NdBiSbO4I (No. 139) by DFT-PBEsol → N(E) within ~0.4 eV of E_F 0.603 states/eV per atom, spin polarisation in the vicinity of the Fermi level 98.22 %, largest atomic spin magnetic moment 2.805 μ_B
Ti4MoWSe2Te10 (No. 8), -2% uniaxial strain parallel to [010] by rVV10 → N(E) within ~0.4 eV of E_F 0.802 states/eV per atom, energy difference ΔE with respect to the unstrained lattice 2.210 meV/atom, uniaxial stress (tension positive) -1.417 GPa
Zr3As4 (I-43d) by MS0 → N(E) within ~0.4 eV of E_F 0.223 states/eV per atom
Ta2W3TiC6 (No. 99) by DFT-PBEsol → N(E) within ~0.4 eV of E_F 0.389 states/eV per atom
VMo5ZrN7 (No. 160) by r²SCAN+rVV10 (remark: doubtful) → N(E) within ~0.4 eV of E_F 0.529 states/eV per atom, spin polarisation in the vicinity of the Fermi level 1.00 %, largest atomic spin magnetic moment 1.521 μ_B
Ta3Ti3WIr5 (No. 35), under 2.5 GPa by DFT-PBEsol → N(E) within ~0.4 eV of E_F 0.657 states/eV per atom
Ag5Te2Se (No. 15) by DFT (r2SCAN) (remark: doubtful: the average over energy may be far from the value at the Fermi level itself, and can even change the other way) → N(E) within ~0.4 eV of E_F 0.367 states/eV per atom
MnCrB4 (No. 191) by DFT (r2SCAN) → N(E) within ~0.4 eV of E_F 0.320 states/eV per atom, spin polarisation in the vicinity of the Fermi level 34.26 %, largest atomic spin magnetic moment 2.788 μ_B